Compound	Space group	System	Functional	Remark	Result
BCuSe2	Pna21	-	DFT-r2SCAN	-	V/N 17.0 Å³/atom
CuO4S (101)	P-42c	slab thickness = 7.9 Å	DFT-PBEsol	-	surface energy γ 0.10 J/m^2
KNbO3	P4mm	Co substituting for Nb, 16.7% Co	EV93	-	net μ_spin per cell 1.994 μB; maximum local spin moment 1.159 μB
Cl4K2O2Os (101)	I4/mmm	slab thickness = 5.4 Å	DFT-r2SCAN	-	EA 4.38 eV
Hf6Zn7 (10-11)	R-3m	slab thickness = 4.4 Å	SevenNet-0 (machine-learned potential)	-	surface energy γ 1.54 J/m^2
B4Co9P2Pd	P1	near configuration	r2SCAN+rVV10	doubtful: it includes the strain energy of another functional's geometry	E(pair) − E(isolated defects) -0.610 eV
NbO4Ru	R-3m	neutral Nb-on-Ru antisite (Nb_Ru), periodic cell with 24 atoms	vdW-DF-C09	-	near-Fermi-level density of states (DOS, window half-width ≈ 0.4 eV) 0.710 states/eV per atom
AlSnO3	P-31m	Cd substituting for Al, 1 in 6	DFT-r2SCAN	-	a-axis lattice constant 5.057 angstrom; c lattice constant 6.482 angstrom; ⟨d⟩ from the doped site to its 6 NNs 2.161 angstrom; lattice volume change on a per-atom basis 3.950 %